DFT results

vacuum-separated ZrO2 (111) slab containing 5 cation planes and constructed from the non-centrosymmetric orthorhombic structure (space group Pca2_1), polar axis [001], H2O-covered surfaces (2 H2O/46 Å² each) | r2SCAN+rVV10 (remark: not checked against measurements; it may have no barrier to the lower form; only metastable) | average Bader charge per cation in cation layer 1 from the P+ surface 2.67 e | average Bader charge per cation in cation layer 2 from the P+ surface 2.68 e | average Bader charge per cation in cation layer 3 from the P+ surface 2.68 e | average Bader charge per cation in cation layer 4 from the P+ surface 2.69 e | average Bader charge per cation in cation layer 5 from the P+ surface 2.68 e
a free-standing (011) film of 8 cation layers cut from polar orthorhombic (Pca21) HfO2, polar axis c, with 3 × (O replaced by 2 F) on each face per 37 Å² cell | r2SCAN+rVV10 (remark: not checked against measurements) | average Bader charge per cation in cation layer 1 from the P+ surface 2.71 e | average Bader charge per cation in cation layer 2 from the P+ surface 2.70 e | average Bader charge per cation in cation layer 3 from the P+ surface 2.67 e | average Bader charge per cation in cation layer 4 from the P+ surface 2.66 e | average Bader charge per cation in cation layer 5 from the P+ surface 2.67 e | average Bader charge per cation in cation layer 6 from the P+ surface 2.67 e